{"compound": "Ca4Ta2O9", "space_group": "#165", "method": "r²SCAN", "ρ_calc [g/cm3]": 5.49, "formation energy with respect to competing phases [meV/atom]": 16, "crystal binding energy relative to isolated atoms [eV per atom]": 6.63}
{"compound": "ThGa2Si2", "space_group": "#194", "method": "r²SCAN", "ρ_calc [g/cm3]": 6.36, "crystal binding energy relative to isolated atoms [eV per atom]": 4.53, "density of states at the Fermi level [per eV per atom]": 0.075}
{"compound": "CoNi2", "space_group": "#164", "method": "r²SCAN", "ρ_calc [g/cm3]": 9.24, "formation energy with respect to competing phases [meV/atom]": 19, "crystal binding energy relative to isolated atoms [eV per atom]": 4.65, "density of states at the Fermi level [per eV per atom]": 0.97}
{"compound": "K3Sr2Ca2Bi3F20", "space_group": "#141", "method": "r²SCAN", "ρ_calc [g/cm3]": 4.89, "formation energy with respect to competing phases [meV/atom]": 25, "crystal binding energy relative to isolated atoms [eV per atom]": 4.51}
{"compound": "λ-cobalt dioxide", "method": "r²SCAN", "ρ_calc [g/cm3]": 4.98, "formation energy with respect to competing phases [meV/atom]": 151, "crystal binding energy relative to isolated atoms [eV per atom]": 4.44, "density of states at the Fermi level [per eV per atom]": 0.66}
{"compound": "K2W7N12", "space_group": "P-31m", "method": "r²SCAN", "ρ_calc [g/cm3]": 9.87, "formation energy with respect to competing phases [meV/atom]": 114, "crystal binding energy relative to isolated atoms [eV per atom]": 5.94, "density of states at the Fermi level [per eV per atom]": 0.25}
{"compound": "SrHfSiO5", "space_group": "C2/c", "method": "r²SCAN", "ρ_calc [g/cm3]": 5.82, "formation energy with respect to competing phases [meV/atom]": 10, "crystal binding energy relative to isolated atoms [eV per atom]": 6.84}
{"compound": "Ag7NiAl7HfTe16", "space_group": "#3", "method": "HSEsol", "ρ_calc [g/cm3]": 5.69}